crystal & symmetry & case & method & remark & Bader charge [e] & shortest B-P distance [Å] \\
\hline
BP & F-43m & (111) surface, 18.3 Å slab, cut between atomic planes 1.96 Å apart, with B outermost on one side and P on the other, reconstructed in a cell of 3.21 × 5.55 Å, on the side cut with P outermost, for the B atom 0.52 Å below the outermost atom & r2SCAN & may depend on the slab's thickness & 0.68 & 1.923 \\